{"formula": "V2Se3", "sg": "P21/m", "case": "(010) surface, 9.8 Å film", "xc": "r²SCAN", "electron affinity [eV]": 4.94}
{"formula": "triclinic Zn7Ir3", "sg": "P-1, no. 2", "xc": "r2SCAN+rVV10", "density of states within about 0.4 eV of the Fermi level [states/eV per atom]": 0.282}
{"formula": "B2 MnNi", "xc": "rev-vdW-DF2", "density of states within about 0.4 eV of the Fermi level [states/eV per atom]": 0.832, "spin polarisation near the Fermi level [%]": -40.17, "largest spin moment on one atom [μB]": 3.390}
{"formula": "orthorhombic UBC (uranium borocarbide)", "sg": "Cmcm, no. 63", "case": "neutral B vacancy, supercell of 24 atoms", "xc": "BEEF-vdW", "density of states within about 0.4 eV of the Fermi level [states/eV per atom]": 1.514}
{"formula": "Ti2TaGe2", "sg": "P4/mbm", "case": "neutral Ta vacancy, 30-atom cell, from the pure elements", "xc": "MACE-MPA-0 (machine-learned potential)", "formation energy [eV]": 2.63}
{"formula": "cubic zinc peroxide", "case": "B replacing Zn, 1 out of 8", "xc": "GGA-PBEsol", "net spin moment of the cell [μB]": 1, "largest spin moment on one atom [μB]": 0.265}
{"formula": "triclinic Cu2AgAlNi12", "sg": "P-1, no. 2", "xc": "HISS", "net magnetic moment [μB/atom]": 0.66}
{"formula": "tetragonal CuPt4", "sg": "I4/m, no. 87", "xc": "MEAM (force field)", "remark": "without LO-TO splitting", "highest zone-center phonon frequency [cm-1]": 172}
{"formula": "X1-LSO", "case": "Ge replacing Si, 1 out of 4", "xc": "optB86b-vdW", "remark": "doubtful: it includes the strain energy of another functional's geometry", "substitution energy [eV]": 3.88}
{"formula": "tetragonal Zn5NiTi2", "sg": "I4/mmm, no. 139", "xc": "DFT-LDA", "density of states within about 0.2 eV of the Fermi level [states/eV per atom]": 0.669}
{"formula": "tetragonal CoTa4P", "sg": "I422, no. 97", "case": "neutral P vacancy, 24-atom simulation cell, with respect to the elemental phases", "xc": "SCAN+rVV10", "remark": "doubtful: it includes the strain energy of another functional's geometry", "formation energy [eV]": 5.64}
{"formula": "tetragonal Al2CO (aluminum monoxycarbide)", "sg": "I-42d, no. 122", "case": "N replacing O, 1 out of 8", "xc": "HSE", "calculated widest gap near the Fermi level [eV]": 2.817, "calculated gap between filled and empty levels [eV]": 0.000}
{"formula": "tetragonal SnCo2Mn2Ti2Ge", "sg": "P-4m2, no. 115", "xc": "SOGGA", "energy of mixing from TiMnCoGe and TiMnCoSn in the F-43m structure [meV/atom]": 17.92}
{"formula": "rhombohedral Sc8C3N", "sg": "R-3m, no. 166", "case": "neutral C vacancy, 24-atom simulation cell, with respect to the elemental phases", "xc": "PET-MAD-S 1.6 (machine-learned potential)", "formation energy [eV]": 2.33}
{"formula": "rhombohedral Ga4CoRh2La", "sg": "R-3m, no. 166", "case": "(11-20) face, 10.4 Å slab", "xc": "HSE", "remark": "doubtful: it includes the strain energy of another functional's geometry", "surface energy [J/m2]": 1.46}
{"formula": "cubic MoV", "sg": "Pm-3m, no. 221", "case": "Hf replacing vanadium, 1 out of 16", "xc": "r²SCAN", "substitution energy [eV]": 0.93}
{"formula": "monoclinic Hf2Se3", "sg": "P21/m, no. 11", "xc": "r²SCAN", "volume [Å³/atom]": 23.2}
{"formula": "tetragonal SnIn2Mg9", "sg": "P4/mmm, no. 123", "case": "neutral Mg vacancy (site 2 of 4), supercell of 24 atoms", "xc": "HSE", "density of states within about 0.4 eV of the Fermi level [states/eV per atom]": 0.365}
{"formula": "monoclinic W3Zr3N4", "sg": "C2, no. 5", "case": "(100) face, 11.8 Å slab", "xc": "HSE12s", "work function [eV]": 3.27}
{"formula": "trigonal Mn2PbCl6", "sg": "P-31m, no. 162", "case": "(10-11) face, 12.4 Å slab", "xc": "DFT-LDA", "ionization energy [eV]": 6.23}
{"formula": "perovskite strontium ferrate(IV)", "case": "Ru replacing Fe, 1 out of 7", "xc": "r2SCAN+rVV10", "density of states within about 0.4 eV of the Fermi level [states/eV per atom]": 0.172, "spin polarisation near the Fermi level [%]": 5.32, "net spin moment of the cell [μB]": 26.89, "largest spin moment on one atom [μB]": 3.345}
{"formula": "monoclinic Ge2Mg2SeS2Te", "sg": "Cm, no. 8", "xc": "WC", "calculated band gap [eV]": 0.74}
{"formula": "La6Sn2Te3S", "sg": "P-1", "case": "neutral Sn-on-Te antisite (site 1 of 2), 36-atom cell, from the pure elements", "xc": "r2SCAN+rVV10", "remark": "doubtful: it includes the strain energy of another functional's geometry", "formation energy [eV]": 1.95}
{"formula": "cubic Lu2CaO4", "sg": "Fd-3m, no. 227", "case": "neutral Ca on the Lu site, 28-atom simulation cell, with respect to the elemental phases", "xc": "r2SCAN+rVV10", "formation energy [eV]": 4.13}